Computed values

- V₂TaZrGe₂ in P4mm, #99: SG4 theoretical energy gap 0.0 eV
- AlCdAsSe in R3m, #160: DFT (PBEsol) (remark: doubtful) static dielectric constant κ 12
- Sc₃Na₂RbTe₆ in Cm, #8: LAK theoretical energy gap 1.2 eV
- GaHg₃Ba₂ in Pmm2, #25: DFT (PBEsol) Hill shear modulus 11.88 GPa, isotropic Young's modulus in the Voigt–Reuss–Hill (VRH) scheme 31.51 GPa, polycrystalline Poisson's ratio ν (Hill average) 0.326, isotropic aggregate VP 2.277 km s⁻¹, aggregate shear-wave velocity VS 1.156 km s⁻¹, Debye temperature from elastic constants 124.9 K